Within r²SCAN, trigonal Bi15Mg32AsO72 (P3) is found to have a density of 6.25 g/cm³, a signed distance to the hull of all other phases (positive above) of 9 meV atom⁻¹ and an E_coh of 4.52 eV atom⁻¹.
tetragonal MgZr3Pd12 (P4/mmm) was studied in r²SCAN, where its elongation of the equilibrium crystal shape equals 1, its flatness of the equilibrium crystal habit equals 1.22, its Wulff-averaged surface energy equals 1.769 J m⁻², its formation energy at a particle size of 5 nm equals -0.552 eV atom⁻¹ and its sphericity (Wulff construction) equals 0.93.